crystal, space group, case, functional, result
Sc₃CuAl₂ intermetallic, "P4/mmm, No. 123", -, r2SCAN, DOS near E_F (about ±0.4 eV) 0.614 states/eV per atom; shear modulus (VRH average) 48.74 GPa; VRH Young's modulus 122.9 GPa; elastic modulus C11 131.5 GPa; elastic modulus C12 50.87 GPa; elastic modulus C13 74.68 GPa
Zr₄FeGa intermetallic, "P4/mcc, No. 124", -, r²SCAN+rVV10, DOS near E_F (about ±0.4 eV) 1.109 states/eV per atom
ordered PdIn₀.₅Ga₀.₅, "P4/mmm, No. 123", "Sn replacing In, 1 in 8", PBEsol, DOS near E_F (about ±0.4 eV) 0.326 states/eV per atom
HfIrGe, P63mc, -, HSE06, DOS near E_F (about ±0.4 eV) 0.444 states/eV per atom
Ti₂TaSn intermetallic, "P4/mmm, No. 123", -, PBEsol, DOS near E_F (about ±0.4 eV) 0.826 states/eV per atom
hafnium nickel silicide (HfNi₂Si₂), "I4/mmm, No. 139", "Bi replacing Ni, 1 in 10", HSE06, DOS near E_F (about ±0.4 eV) 0.272 states/eV per atom
hafnium iron cobalt nitride (Hf₆Fe₂CoN₆), "Fmmm, No. 69", -, PBEsol, "DOS near E_F (about ±0.4 eV) 0.429 states/eV per atom; near-E_F spin polarization -23.85 %; largest local magnetic moment (spin contribution) 0.852 Bohr magnetons; E_mix (ref. Hf₂CoN₂ and Hf₂FeN₂, both I4/mmm) 2.123 meV atom⁻¹"
Ru2CoCu2Al5, P4mm, "Fe substituting for Co, 1 in 4", PBEsol, DOS near E_F (about ±0.4 eV) 0.447 states/eV per atom; total magnetic moment per cell 0.000 Bohr magnetons; largest local magnetic moment (spin contribution) 0.000 Bohr magnetons
MgRuIrSn, F-43m, "Sb substituting for Sn, 12.5% Sb", SCAN+rVV10, DOS near E_F (about ±0.4 eV) 0.337 states/eV per atom
CsCl-type iron monosilicide, -, "Sn replacing Si, 1 in 16", r²SCAN+rVV10, DOS near E_F (about ±0.4 eV) 0.512 states/eV per atom
Pt5S5Se3Te2, P3m1, -, r2SCAN, DOS near E_F (about ±0.4 eV) 0.252 states/eV per atom
CoCuIn, Cmcm, -, PBEsol, DOS near E_F (about ±0.4 eV) 0.766 states/eV per atom; largest local magnetic moment (spin contribution) 1.277 Bohr magnetons